Calculated properties

According to RPA@r²SCAN, Ta4Ni in #87 has a heat of formation of 0.03 eV atom⁻¹. According to AM05, VIrRhCo in Pmmm has a heat of formation of -0.37 eV atom⁻¹. According to DFT (LDA), Ni3PdPt4Sn4 in #8 (remark: doubtful: it includes the strain energy of another functional's geometry) has a heat of formation of -0.22 eV atom⁻¹. At the SCAN+rVV10 level, AgCu4In3 in #156 (remark: doubtful: it includes the strain energy of another functional's geometry) shows a heat of formation of 0.22 eV atom⁻¹. At the PET-OMat-S (machine-learned potential) level, LaNiBi in #194 shows a heat of formation of -0.61 eV atom⁻¹. At the PBEsol+D3(BJ) level, ordered Al2Sn0.5Si0.5Se in #82 (remark: doubtful: it includes the strain energy of another functional's geometry) shows a heat of formation of -0.15 eV atom⁻¹. At the DFT-PBEsol level, Hg3SeTe2 in I-4m2 shows a heat of formation of -0.15 eV atom⁻¹. According to OFR2, Sc3Sb2Te in #164 has a heat of formation of -1.14 eV atom⁻¹.